crystal	space group	case	theory	remark	result	observed
GaAlPSb	Cm	-	MACE-MPA-0 (machine-learned potential)	-	lowest optical phonon at the zone centre (negative if imaginary) 58.84 cm⁻¹	-
Cu2Mg3Y2	Cmmm, orthorhombic	-	r²SCAN	-	lattice constant a 4.276 Å; lattice constant b 20.66 Å; lattice constant c 3.537 Å; density 4.015 g/cm³; mean distance to the nearest neighbour 2.828 Å; mean distance from Cu to its 9 nearest neighbours 2.817 Å	-
14H-PbI2	P3m1	-	r2SCAN+rVV10	-	theoretical band gap 2.58 eV	PbI2 (P-3m1): band gap = 2.6 eV (300 K)
Cu2CdGeS3Te	Cm	Pb substituting for Cu, 1 in 8	LDA	doubtful: it includes the strain energy of another functional's geometry	substitution energy 1.24 eV	-